First-principles data

Q: What does r2SCAN give for Pd$_3$Pt$_5$ (No. 123)?
A: The nearest neighbours (Pd–Pd) is 2.77 Å and the nearest neighbours (Pt–Pt) is 2.77 Å.

Task: estimate the r2SCAN result for Hf$_4$Mn$_3$Ni (No. 10).
Answer: nearest neighbours (Hf–Ni) 2.72 Å and nearest neighbours (Hf–Mn) 2.76 Å

Q: What does r2SCAN give for Ca$_3$LaAu$_4$ (No. 229)?
A: The nearest neighbours (Ca–Au) is 3.16 Å and the nearest neighbours (La–Au) is 3.16 Å.

Q: What does r2SCAN give for Pd$_9$PtCu$_2$ (No. 123)?
A: The nearest neighbours (Pd–Cu) is 2.71 Å, the nearest neighbours (Pd–Pd) is 2.71 Å and the nearest neighbours (Pd–Pt) is 2.73 Å.